compound; space group; functional; remark; E_form [eV/atom]
tetragonal Ag1 Ni1 Pt1 Zn1; I4̄m2; hybrid DFT (HSE06); doubtful: it includes the strain energy of another functional's geometry; -0.13
orthorhombic Hg3 Se1 Te3 Zn1; Pmm2; r2SCAN+D4; -; -0.28
tetragonal Ga1 Hf1 Mo1; I4mm; rSCAN; -; -0.26
monoclinic Al3 In4 P6 Sb1; Cm; PET-OMAD-S (machine-learned potential); -; -0.30